DFT results

[MS0] MoSe3 [P6322]: mean atomic volume = 23.3 Å³ per atom
[MACE-MPA-0 (machine-learned potential)] tetragonal Mo7 Rh1 [P4/mmm, tetragonal]: polycrystalline shear modulus in the Voigt-Reuss-Hill approximation = 76.56 GPa, aggregate Young's modulus Y (VRH) = 209.7 GPa, elastic modulus C11 = 362.5 GPa, elastic modulus C12 = 220.5 GPa, elastic modulus C13 = 219.2 GPa, elastic modulus C33 = 359.6 GPa
[PET-OMat-S (machine-learned potential)] tetragonal Ga2 In1 N4 Y1 [I4̄, tetragonal]: E_form = -0.57 eV per atom
[HSE] orthorhombic Ag1 Mo5 Nb1 Pt1 [Pmm2, orthorhombic]: calculated bandgap = 0.00 eV
[PBEsol+DMFT] YMnSi [P4/nmm]: largest lasting magnetic moment of any d shell in the paramagnetic regime = 2.237 μB, max. instantaneous d moment = 2.804 μB
[GGA-PBEsol] trigonal Cd1 Mg1 O3 Zn1 [P3m1, trigonal], +1.5% uniaxial strain along [1-100]: mean atomic volume = 13.2 Å³ per atom
[RS-DDH] cubic F6 In1 Y1 [Fm3̄m, cubic]: calculated bandgap = 11.40 eV
[PET-OMat-S (machine-learned potential)] rhombohedral As2 Li4 Sr1 [R3̄m, rhombohedral]: K0 = 37 GPa